Simulation summary

HfTiPd4Al2 in P-6m2 by HSE06 hybrid DFT -> density of states within about 0.4 eV of the Fermi level 0.453 states/eV per atom
famatinite-type Cu3AsSe4, Cr atom occupying an As lattice site (CrAs), 1 in every 4 substituted by r2SCAN meta-GGA -> density of states within about 0.4 eV of the Fermi level 0.422 states/eV per atom, spin polarisation near the Fermi level 6.07 %, net spin moment of the cell 2.067 μB, largest spin moment on one atom 2.726 μB